Crystal & Space group & Case & Functional & Remark & Result \\
\hline
3C-silicon carbide & - & C-site Cl, 3C polytype, charge +2, spin 1/2, about Td symmetry, nucleus: C with 4 Si at 1.86 to 1.89 Å, 4.49 Å from the atom with the most spin, mean of 12 alike & PBEsol on HSE06 geometries & the cell is far too small for this state & carbon-13 contact hyperfine coupling 16.4 MHz; anisotropic ¹³C HFC A$_{aniso}$ (A∥ = A$_{iso}$ + 2A_aniso) 0.06 MHz; spin-up minus spin-down electron count in the atom's Voronoi cell 0.003 electrons \\
C (carbon) & Fd$\bar{3}$m & substitutional Cu atom, charge -1, spin 1, about C2v symmetry, nucleus: C with 4 C at 1.53 to 1.55 Å, 3.93 Å from the atom with the most spin, mean of 2 alike & r²SCAN on HSE06 geometries & in a test radical the isotropic part was over 25% off the all-electron value & carbon-13 contact hyperfine coupling 15.0 MHz; anisotropic ¹³C HFC A$_{aniso}$ (A∥ = A$_{iso}$ + 2A_aniso) 2.01 MHz \\